Relaxed structures from a DFT study of a Ge dangling bond (backed by three Ge) near the interface of GeO2 on Ge(001)

They can include metastable forms and reference structures, such as a clean host or a free molecule. Learned potentials proposed many of the starting structures, and made any amorphous part.

A reaction's end (Ge124H8O64), relaxed in r2SCAN:
196
Lattice="11.3532 0 0 0 11.3532 0 0.4811 -0.3806 28.5721" pbc="T T T"
O 5.003 4.83 0.126
H 0.092 5.378 0.143
H 4.402 9.305 0.096
O 5.776 0.557 0.593
O 3.157 2.823 0.84
O 8.564 8.227 0.798
O 11.245 5.54 1.095
Ge 7.204 1.35 1.316
Ge 2.048 7.449 1.288
Ge 9.768 9.452 1.317
Ge 1.977 1.634 1.462
Ge 4.276 4.027 1.531
Ge 3.882 9.17 1.509
Ge 10.1 4.272 1.637
Ge 7.45 7.102 1.67
Ge 0.207 8.383 2.655
Ge 3.066 11.171 2.728
Ge 8.607 11.172 2.655
Ge 0.179 2.691 2.802
Ge 5.915 2.78 2.841
Ge 2.936 5.637 2.751
Ge 5.74 8.344 2.881
Ge 8.703 5.593 3.085
Ge 10.061 1.224 4.129
Ge 4.494 1.253 4.175
Ge 1.547 4.191 4.197
Ge 7.195 9.849 4.185
Ge 1.521 9.871 4.158
Ge 4.393 6.894 4.29
Ge 10.23 7.037 4.273
Ge 7.235 4.149 4.359
Ge 3.02 2.722 5.543
Ge 8.704 2.673 5.626
Ge 2.96 8.414 5.59
Ge 8.687 8.447 5.58
Ge 0.113 11.228 5.62
Ge 5.796 5.535 5.743
Ge 0.202 5.57 5.699
Ge 5.858 11.245 5.672
Ge 1.57 1.325 6.979
Ge 10.103 4.127 7.046
Ge 7.273 7.017 7.021
Ge 4.402 9.811 7.028
Ge 7.284 1.294 7.081
Ge 4.385 4.09 7.093
Ge 1.608 6.994 7.087
Ge 10.069 9.825 7.072
Ge 2.98 -0.1 8.407
Ge 8.67 5.573 8.423
Ge 8.68 -0.113 8.514
Ge 0.184 2.723 8.454
Ge 5.846 2.701 8.482
Ge 3.005 5.556 8.505
Ge 0.148 8.394 8.47
Ge 5.843 8.41 8.453
Ge 1.592 9.827 9.844
Ge 4.391 1.288 9.864
Ge 10.129 1.312 9.897
Ge 1.575 4.132 9.912
Ge 7.264 4.169 9.853
Ge 4.452 6.981 9.895
Ge 10.073 6.966 9.879
Ge 7.238 9.821 9.912
Ge 0.202 -0.133 11.288
Ge 5.775 -0.123 11.299
Ge 3.017 2.712 11.318
Ge 8.705 2.783 11.258
Ge 5.853 5.544 11.308
Ge 11.492 5.557 11.299
Ge 3.022 8.433 11.272
Ge 8.664 8.385 11.312
Ge 7.202 1.391 12.585
Ge 1.588 7.004 12.647
Ge 1.627 1.25 12.733
Ge 4.425 4.149 12.748
Ge 7.238 6.964 12.74
Ge 10.132 9.804 12.691
Ge 10.102 4.153 12.759
Ge 4.384 9.828 12.784
Ge 8.629 -0.039 13.891
Ge 11.57 2.678 14.096
Ge 2.968 5.601 14.093
Ge 11.586 8.381 14.137
Ge 5.854 2.722 14.158
Ge 8.682 5.598 14.175
Ge 5.786 8.363 14.159
Ge 2.995 -0.121 14.288
Ge 7.324 9.855 15.318
Ge 10.063 1.239 15.381
Ge 1.632 4.114 15.498
Ge 7.264 4.165 15.581
Ge 4.276 7.016 15.628
Ge 10.186 6.958 15.578
Ge 4.526 1.262 15.665
Ge 1.56 9.77 15.738
Ge 9.172 8.94 16.582
Ge 10.893 10.761 16.733
Ge 8.95 2.875 16.794
Ge 3.339 3.036 16.925
Ge 11.362 5.257 16.903
Ge 5.643 5.458 16.895
Ge 6.041 11.126 16.902
O 10.113 4.078 17.329
Ge 2.96 8.397 17.29
O 4.497 4.25 17.537
H 6.926 0.618 17.815
H 0.596 5.622 18.246
O 6.382 6.446 18.186
O 8.412 8.829 18.195
O 8.466 2.157 18.348
O 10.804 0.156 18.357
O 2.515 2.484 18.396
Ge 4.714 9.728 18.388
O 2.11 7.423 18.588
O 3.972 -0.248 19.231
O 10.691 7.49 19.35
O 6.747 3.918 19.571
O 5.519 8.757 19.649
Ge 9.21 8.396 19.685
O 1.121 9.735 19.68
Ge 8.254 3.034 19.835
Ge 6.366 7.23 19.754
Ge 0.974 7.997 19.805
Ge 11.089 10.787 19.913
Ge 2.616 2.981 20.066
O 9.64 4.027 20.186
O 3.853 4.187 20.296
O 1.132 3.784 20.478
O 7.969 7.464 20.464
O 9.734 9.842 20.534
Ge 5.513 4.423 20.73
Ge 3.986 0.248 20.893
O 5.648 6.151 20.949
O 11.52 0.727 20.965
O 2.878 1.577 21.068
O 8.055 1.93 21.175
O 5.615 0.713 21.328
Ge 10.965 3.904 21.317
O 1.271 7.58 21.477
O 3.52 10.237 21.865
Ge 6.581 1.928 22.118
O 10.893 5.43 22.122
O 5.885 3.538 22.195
Ge 11.245 1.093 22.65
O 10.693 2.744 22.585
O 5.734 8.454 22.569
Ge 0.453 6.733 22.787
O 10.057 -0.01 23.241
Ge 4.443 9.518 23.152
O 3.401 2.845 23.606
O 10.491 7.577 23.632
O 1.293 0.969 23.691
O 7.747 6.452 23.693
O 6.979 1.542 23.756
Ge 6.159 7.21 23.755
O 1.739 6.246 23.878
O 4.719 6.166 23.918
H 4.028 3.406 24.08
O 3.24 8.634 24.057
O 5.022 10.842 24.139
Ge 3.229 6.947 24.506
Ge 2.109 2.225 24.594
Ge 9.271 6.749 24.612
O 7.923 10.372 24.627
Ge 6.556 0.11 24.654
Ge 9.524 -0.263 24.893
O 0.968 3.519 24.868
O 10.057 5.262 25.121
O 6.053 8.245 25.178
H 5.396 4.149 25.544
O 10.46 9.793 25.566
H 9.51 0.997 25.733
H 5.474 3.445 25.775
O 2.816 1.538 26.038
Ge 11.26 4.323 25.972
O 8.755 7.634 26.046
O 3.163 6.747 26.244
O 6.399 0.683 26.302
Ge 7.107 8.017 26.539
O 1.688 10.227 26.451
O 0.504 7.743 26.839
O 10.43 3.05 26.857
Ge 11.532 9.456 26.874
Ge 2.659 0.163 27.089
O 0.959 5.137 27.144
O 6.399 6.612 27.291
Ge 1.819 6.701 27.387
O 6.926 9.466 27.503
O 4.19 10.755 27.465
O 8.108 4.346 27.645
Ge 5.93 10.931 27.564
Ge 9.328 3.215 28.233
Ge 6.947 5.409 28.447
O 10.828 9.889 28.419
O 1.782 0.647 28.522
O 8.575 1.631 28.495

A reaction's end (Ge124H8O64), relaxed in HSE06:
196
Lattice="11.3532 0 0 0 11.3532 0 0.4811 -0.3806 28.5721" pbc="T T T"
O 1.735 4.142 0.026
H 4.316 9.336 0.092
O 5.058 4.768 0.153
O 5.847 0.491 0.576
O 8.618 8.224 0.831
O 3.478 2.526 1.005
H 11.107 5.483 1.073
Ge 7.217 1.344 1.326
Ge 2.029 7.425 1.293
Ge 9.789 9.471 1.363
Ge 2.031 1.616 1.514
Ge 3.864 9.162 1.526
Ge 4.337 3.982 1.567
Ge 10.198 4.352 1.554
Ge 7.473 7.108 1.669
Ge 2.939 5.597 2.723
Ge 0.208 8.375 2.696
Ge 8.619 11.187 2.678
Ge 0.224 2.756 2.768
Ge 3.045 11.134 2.784
Ge 5.965 2.767 2.886
Ge 5.75 8.34 2.873
Ge 8.742 5.573 3.047
Ge 10.11 1.255 4.099
Ge 4.512 1.232 4.186
Ge 1.574 4.191 4.221
Ge 1.535 9.83 4.208
Ge 7.201 9.848 4.191
Ge 4.404 6.867 4.267
Ge 10.225 7.019 4.287
Ge 7.301 4.14 4.366
Ge 3.045 2.709 5.551
Ge 8.755 2.666 5.633
Ge 2.988 8.378 5.604
Ge 8.691 8.443 5.584
Ge 0.127 11.236 5.615
Ge 5.827 5.524 5.723
Ge 0.218 5.57 5.71
Ge 5.873 11.238 5.687
Ge 1.588 1.32 6.983
Ge 7.283 7.011 7.02
Ge 4.419 9.798 7.034
Ge 7.311 1.294 7.077
Ge 4.412 4.087 7.086
Ge 10.13 4.122 7.061
Ge 1.625 6.985 7.102
Ge 10.077 9.832 7.064
Ge 2.994 -0.108 8.406
Ge 8.685 5.571 8.421
Ge 0.207 2.716 8.463
Ge 5.868 2.699 8.477
Ge 3.026 5.544 8.505
Ge 0.16 8.4 8.463
Ge 5.859 8.402 8.458
Ge 8.694 11.238 8.517
Ge 1.601 9.828 9.844
Ge 4.409 1.286 9.856
Ge 10.143 1.309 9.898
Ge 1.596 4.126 9.916
Ge 7.278 4.17 9.85
Ge 4.464 6.977 9.894
Ge 10.086 6.97 9.873
Ge 7.252 9.817 9.912
Ge 0.211 -0.135 11.289
Ge 5.787 -0.125 11.293
Ge 3.035 2.705 11.317
Ge 8.719 2.784 11.254
Ge 5.863 5.542 11.306
Ge 11.507 5.558 11.291
Ge 3.033 8.431 11.266
Ge 8.677 8.385 11.31
Ge 7.213 1.392 12.575
Ge 1.599 7.006 12.642
Ge 1.638 1.248 12.728
Ge 4.435 4.148 12.745
Ge 7.248 6.966 12.733
Ge 10.14 9.805 12.693
Ge 10.115 4.156 12.751
Ge 4.392 9.829 12.776
Ge 8.636 -0.034 13.889
Ge 5.865 2.718 14.145
Ge 11.581 2.681 14.087
Ge 2.976 5.603 14.088
Ge 0.242 8.383 14.131
Ge 5.794 8.364 14.15
Ge 8.692 5.601 14.163
Ge 3.001 -0.124 14.279
Ge 7.321 9.865 15.312
Ge 10.069 1.25 15.375
Ge 1.633 4.119 15.492
Ge 4.529 1.264 15.647
Ge 7.269 4.166 15.562
Ge 4.284 7.023 15.619
Ge 10.189 6.966 15.565
Ge 1.562 9.774 15.728
Ge 9.18 8.955 16.564
Ge 10.901 10.776 16.73
Ge 8.949 2.883 16.785
Ge 6.03 -0.223 16.901
Ge 3.345 3.035 16.904
Ge 11.355 5.261 16.891
Ge 5.651 5.457 16.875
O 10.104 4.091 17.309
Ge 2.958 8.399 17.274
O 4.508 4.245 17.495
H 6.919 0.623 17.81
H 0.597 5.627 18.23
O 6.4 6.417 18.174
O 8.423 8.84 18.172
O 8.449 2.159 18.327
O 10.832 0.157 18.359
O 2.548 2.468 18.379
Ge 4.701 9.729 18.386
O 2.099 7.422 18.557
O 10.679 7.501 19.317
O 3.961 11.07 19.272
O 6.746 3.906 19.566
O 5.519 8.731 19.606
Ge 6.374 7.221 19.726
Ge 9.208 8.409 19.661
O 1.119 9.716 19.65
Ge 8.239 3.01 19.824
Ge 0.962 7.987 19.771
Ge 11.112 10.783 19.909
Ge 2.624 2.978 20.04
O 9.639 3.967 20.182
O 3.85 4.192 20.262
O 1.124 3.749 20.439
O 7.968 7.479 20.433
O 9.746 9.847 20.504
Ge 5.505 4.424 20.701
Ge 3.973 0.237 20.92
O 5.656 6.146 20.917
O 11.59 0.674 20.994
O 2.913 1.603 21.064
O 8.017 1.918 21.162
Ge 10.972 3.872 21.295
O 5.596 0.691 21.363
O 1.218 7.577 21.447
O 3.473 10.269 21.929
Ge 6.552 1.931 22.114
O 10.898 5.4 22.079
O 5.858 3.535 22.159
O 10.736 2.712 22.568
O 5.624 8.433 22.578
Ge 11.315 1.075 22.666
Ge 0.393 6.738 22.747
Ge 4.386 9.522 23.204
O 10.174 -0.061 23.27
O 7.645 6.427 23.627
O 10.399 7.548 23.567
O 1.347 1.037 23.73
O 3.42 2.915 23.675
Ge 6.059 7.171 23.729
O 6.928 1.573 23.758
O 4.613 6.148 23.921
O 1.663 6.292 23.858
H 3.922 3.647 24.046
O 3.204 8.64 24.136
O 5.013 10.829 24.175
Ge 9.171 6.715 24.526
Ge 3.143 6.944 24.534
O 7.912 10.408 24.539
Ge 6.544 0.13 24.645
Ge 2.116 2.306 24.643
Ge 9.5 -0.241 24.875
O 0.996 3.607 24.932
O 9.943 5.211 24.995
O 5.992 8.184 25.161
H 9.448 1.064 25.643
O 10.334 9.844 25.708
Ge 11.136 4.348 25.92
O 8.681 7.581 25.97
O 2.796 1.659 26.125
O 6.443 0.659 26.305
O 3.041 6.647 26.254
O 1.606 10.405 26.394
Ge 7.055 7.967 26.508
O 10.365 3.034 26.785
O 0.541 7.875 26.844
Ge 11.524 9.563 26.915
Ge 2.681 0.212 27.094
O 0.652 5.272 27.143
O 6.38 6.575 27.299
Ge 1.704 6.7 27.409
O 4.204 10.765 27.397
O 6.879 9.416 27.457
Ge 5.944 10.91 27.552
O 8.149 4.364 27.681
H 2.77 3.231 28.019
H 1.557 4.18 28.019
Ge 9.369 3.224 28.23
Ge 6.959 5.397 28.458
O 10.91 9.93 28.509
O 1.864 0.639 28.567
O 8.618 1.661 28.552

A reaction's end (Ge124H8O64), relaxed in HSE06:
196
Lattice="11.3532 0 0 0 11.3532 0 0.4811 -0.3806 28.5721" pbc="T T T"
H 0.193 5.273 0.145
H 4.36 9.326 0.114
O 4.887 4.968 0.197
O 5.802 0.529 0.582
O 3.134 2.836 0.886
O 8.498 8.327 0.879
O 11.34 5.443 1.089
Ge 7.204 1.328 1.332
Ge 2.034 7.439 1.311
Ge 9.764 9.488 1.365
Ge 1.958 1.643 1.485
Ge 3.855 9.175 1.533
Ge 4.238 4.052 1.563
Ge 10.103 4.271 1.638
Ge 7.427 7.121 1.675
Ge 0.196 8.388 2.675
Ge 3.047 11.18 2.748
Ge 8.594 11.185 2.703
Ge 0.153 2.685 2.826
Ge 5.908 2.79 2.823
Ge 2.902 5.641 2.797
Ge 5.713 8.34 2.899
Ge 8.708 5.615 3.074
Ge 10.045 1.23 4.163
Ge 4.487 1.267 4.176
Ge 1.515 4.189 4.223
Ge 7.175 9.843 4.201
Ge 1.509 9.874 4.175
Ge 7.234 4.158 4.343
Ge 4.371 6.899 4.315
Ge 10.219 7.047 4.292
Ge 3.008 2.728 5.55
Ge 8.689 2.688 5.636
Ge 2.945 8.422 5.608
Ge 8.671 8.451 5.595
Ge 0.101 11.229 5.639
Ge 5.792 5.535 5.741
Ge 0.18 5.575 5.719
Ge 5.843 11.254 5.677
Ge 1.562 1.329 6.986
Ge 7.262 7.017 7.027
Ge 4.389 9.821 7.036
Ge 7.27 1.302 7.085
Ge 4.377 4.094 7.094
Ge 10.083 4.134 7.063
Ge 1.594 7 7.098
Ge 10.054 9.828 7.084
Ge 2.968 -0.092 8.415
Ge 8.655 5.58 8.436
Ge 8.667 -0.104 8.518
Ge 0.173 2.727 8.457
Ge 5.832 2.706 8.486
Ge 2.997 5.561 8.505
Ge 5.833 8.416 8.453
Ge 11.487 8.398 8.479
Ge 1.58 9.832 9.847
Ge 4.38 1.294 9.868
Ge 10.119 1.318 9.899
Ge 1.566 4.136 9.911
Ge 7.25 4.173 9.857
Ge 4.442 6.987 9.893
Ge 10.061 6.972 9.886
Ge 7.228 9.825 9.912
Ge 0.19 -0.128 11.288
Ge 5.766 -0.119 11.297
Ge 3.006 2.718 11.319
Ge 8.696 2.789 11.257
Ge 5.839 5.551 11.307
Ge 11.484 5.561 11.297
Ge 3.014 8.438 11.268
Ge 8.653 8.394 11.314
Ge 7.194 1.395 12.579
Ge 1.583 7.008 12.64
Ge 1.617 1.253 12.729
Ge 4.413 4.155 12.746
Ge 7.228 6.97 12.735
Ge 10.123 9.811 12.693
Ge 10.095 4.157 12.755
Ge 4.375 9.833 12.779
Ge 8.621 -0.03 13.891
Ge 5.845 2.724 14.145
Ge 11.563 2.684 14.09
Ge 2.958 5.609 14.091
Ge 11.582 8.387 14.125
Ge 8.673 5.603 14.164
Ge 5.778 8.369 14.152
Ge 2.985 -0.118 14.279
Ge 7.312 9.864 15.312
Ge 10.055 1.251 15.378
Ge 1.621 4.119 15.492
Ge 4.516 1.266 15.648
Ge 7.254 4.166 15.564
Ge 4.272 7.024 15.619
Ge 10.18 6.966 15.557
Ge 1.553 9.772 15.724
Ge 9.173 8.949 16.56
Ge 10.892 10.769 16.72
Ge 8.938 2.886 16.788
Ge 6.026 -0.218 16.895
Ge 3.334 3.037 16.908
Ge 11.346 5.265 16.886
Ge 5.639 5.46 16.876
O 10.085 4.105 17.302
Ge 2.954 8.401 17.274
O 4.497 4.247 17.497
H 6.913 0.633 17.803
H 0.586 5.631 18.225
O 6.386 6.425 18.171
O 8.433 8.819 18.174
O 8.459 2.172 18.34
O 10.832 0.136 18.353
O 2.538 2.477 18.384
Ge 4.703 9.733 18.38
O 2.102 7.412 18.551
O 10.688 7.475 19.343
O 3.982 11.094 19.251
O 6.761 3.925 19.577
O 5.523 8.739 19.603
Ge 6.371 7.223 19.726
Ge 9.216 8.389 19.664
O 1.123 9.695 19.66
Ge 8.26 3.037 19.831
Ge 0.975 7.965 19.779
Ge 11.113 10.762 19.901
Ge 2.632 2.98 20.047
O 9.655 4.007 20.189
O 3.867 4.185 20.267
O 7.968 7.465 20.431
O 1.137 3.757 20.455
O 9.748 9.83 20.503
Ge 5.517 4.428 20.715
Ge 4.006 0.252 20.903
O 5.653 6.152 20.919
O 11.589 0.661 20.974
O 2.925 1.599 21.062
O 8.048 1.942 21.168
O 5.626 0.721 21.341
Ge 10.982 3.874 21.307
O 1.266 7.532 21.444
O 3.545 10.257 21.889
Ge 6.585 1.943 22.118
O 5.882 3.543 22.174
O 10.935 5.373 22.151
O 10.713 2.687 22.542
Ge 11.312 1.06 22.644
O 5.724 8.439 22.562
Ge 0.463 6.714 22.771
Ge 4.465 9.522 23.164
O 10.164 -0.06 23.267
O 10.485 7.55 23.592
O 1.368 1 23.669
O 3.404 2.931 23.668
O 7.738 6.437 23.662
Ge 6.148 7.185 23.729
O 6.976 1.57 23.757
O 4.705 6.159 23.91
O 1.747 6.273 23.874
H 3.954 3.587 24.105
O 3.267 8.639 24.067
O 5.071 10.831 24.143
Ge 3.234 6.958 24.511
Ge 2.114 2.261 24.615
Ge 9.258 6.742 24.57
O 7.955 10.413 24.605
Ge 6.585 0.136 24.656
Ge 9.564 -0.268 24.896
O 0.907 3.486 24.882
O 10.048 5.285 25.143
O 6.051 8.214 25.148
O 10.437 9.789 25.642
H 9.56 1.015 25.704
Ge 11.246 4.337 25.989
O 8.732 7.638 25.987
O 2.802 1.573 26.061
O 3.171 6.756 26.245
O 6.426 0.67 26.309
Ge 7.094 8.001 26.509
O 1.667 10.284 26.458
O 10.383 3.103 26.882
O 0.559 7.773 26.879
Ge 11.55 9.472 26.915
Ge 2.659 0.194 27.102
O 1.002 5.13 27.116
O 6.444 6.573 27.25
Ge 1.844 6.691 27.398
O 6.876 9.435 27.473
O 4.191 10.788 27.459
H 9.699 6.131 27.617
Ge 5.93 10.924 27.557
O 7.916 4.156 27.747
H 10.114 6.026 28.224
Ge 9.291 3.194 28.263
O 1.792 0.663 28.538
Ge 6.901 5.4 28.465
O 10.867 9.883 28.469
O 8.668 1.568 28.566
